First-principles data

crystal & system & functional & remark & isotropic ¹¹⁵In hyperfine coupling [MHz] & principal ¹¹⁵In hyperfine value (smallest in size) [MHz] & principal ¹¹⁵In hyperfine value (middle in size) [MHz] & principal ¹¹⁵In hyperfine value (largest in size) [MHz] \\
\hline
InGaZnO₄ in a low-density amorphous state at 5.24 g/cm³ & In atom (neighbours O at 2.00, 2.04, 2.13 and 2.15 Å; nearest metal Ga at 3.07 Å; 5.13 Å from the defect) at an O vacancy (charge +1; the missing O was bonded to 1 In and 2 Zn; nearest metals Zn at 2.1 Å, Zn at 2.2 Å, In at 2.2 Å, Zn at 3.5 Å and In at 5.0 Å) & LAK on r2SCAN geometries & not checked against measurements; a learned potential made the glass; the isotropic part lacks core polarization; this form is never the stable one in HSE06 & 113 & 112 & 113 & 115 \\